DFT results

When monoclinic copper mercury uranium iodide (CuHgUI6) (C2) is calculated with r2SCAN+rVV10, the maximum sphere-projected spin moment is 2.52 μB.
When tetragonal Y-Sc-Zr compound YSc2Zr2 (P4/mbm) is calculated with r2SCAN, the real relative permittivity (n² − k²) at 633 nm is -0.95 and the optical dielectric constant (imaginary part, 633 nm) is 25.
We ran r2SCAN+rVV10 on Fr2RbCmCl6 (Fm-3m) and found that its calculated E_g^dir is 4.69 eV and its calculated band-gap energy (incl. SOC) is 3.65 eV.
When Cd2MnPaO6 (P-1) is calculated with r2SCAN+U, the m_e* (DOS) is 5.8 mₑ, the N_C (300 K) is 3.5e+20 cm^-3, the CB1–CB2 separation within the CBM spin channel is 0.37 eV, the effective mass of a hole (m*_h) is 1.7 mₑ, the valence band DOS mass is 2.8 mₑ and the N_v at 300 K is 1.2e+20 cm^-3.